DFT results

Within r²SCAN, hexagonal B2 Be2 H1 Ta2 (P-6m2) is found to have a B_0 of 245 GPa.
hexagonal As1 Cl1 Te1 (P6_3mc) was studied in r²SCAN+D4, where its magnetization M equals 0.00 Bohr magnetons per atom.
tetragonal Ac1 Cu1 S2 (P4/nmm) was studied in r²SCAN, where its volume equals 21.7 Å³ per atom.
Within HSE06, cubic F6 Mn1 Ni1 (Fm-3m) is found to have a volume of 13.6 Å³ per atom.
zinc-blende lithium bromide was studied in r²SCAN+rVV10, where its magnetization M equals 0.00 Bohr magnetons per atom.
Within r²SCAN, orthorhombic Ba1 I3 Rb1 (Cmcm) is found to have a volumetric mass density of 3.98 g/cm³, an E_hull (compound itself excluded from the hull) of 31 meV per atom and an atomization energy per atom of 3.24 eV per atom.
Within r²SCAN+rVV10, K2OsCl4F2 (I4/mmm) is found to have a volume of 22.5 Å³ per atom.
Within r²SCAN, orthorhombic Cu2 F5 K1 (Pmc2_1) is found to have a formation energy of -2.09 eV per atom.
monoclinic O6 Sc1 Y3 (P2_1/m) was studied in r²SCAN, where its volumetric mass density equals 4.78 g/cm³, its E_hull (compound itself excluded from the hull) equals 72 meV per atom and its atomization energy per atom equals 7.14 eV per atom.
Ra3As2S8 (P21/c) was studied in r²SCAN+rVV10, where its magnetization M equals 0.00 Bohr magnetons per atom.
tetragonal K1 Na1 O1 (P4/nmm) was studied in r²SCAN+rVV10, where its formation energy equals -1.30 eV per atom.
orthorhombic Ag2 Rb2 Se4 Sn1 (Ibam) was studied in r²SCAN+rVV10, where its volumetric mass density equals 5.26 g/cm³ and its atomization energy per atom equals 3.24 eV per atom.
TiGeTe2Se (Pnma) was studied in HSE06, where its calculated band-gap energy equals 0.43 eV.
Within r²SCAN, hexagonal N2 V1 W1 (P6_3/mmc) (spin polarisation off) is found to have a B_0 of 345 GPa.
Within PBE, Cu3O4 (Pm-3n) is found to have a volume of 10.8 Å³ per atom.
PaMnSi3 (I4mm) was studied in r²SCAN (remark: the magnetic order is undecided), where its magnetization M equals 0.00 Bohr magnetons per atom.
AgIO3 (P212121) was studied in PBEsol, where its full-QHA α_V/3 at 300 K (PBEsol) equals 35.0 10⁻⁶/K and its magnitude ratio of negative to positive mode contributions to the CTE at 300 K (PBEsol) equals 3 %.
Within r²SCAN+rVV10, orthorhombic Cd4 Cs1 Sb3 (Cmcm) is found to have a formation energy of -0.28 eV per atom.
Within r²SCAN, rhombohedral F6 Pd1 Zr1 (R-3) is found to have a volume of 15.4 Å³ per atom.
Within r²SCAN, trigonal Ca1 Mg4 P4 Zn1 (P3m1) is found to have a clamped-ion dielectric permittivity ε(∞) of 8.03.
monoclinic F5 N1 V4 (C2) was studied in r²SCAN+U, where its volume equals 12.2 Å³ per atom.
tetragonal O6 Pb2 Tc1 V1 (P4/nbm) was studied in r²SCAN linear response, where its Curie-Weiss temperature from linear response equals -755 K and its mean-field Néel temperature T_N from linear-response theory equals 1011 K.
orthorhombic Ag1 B1 Ba2 Se4 (Fddd) was studied in r²SCAN+rVV10, where its magnetization M equals 0.00 Bohr magnetons per atom.
Within PBE, tetragonal B1 Ir2 Pt1 Tm1 (P4/mmm) is found to have a volume of 15.1 Å³ per atom.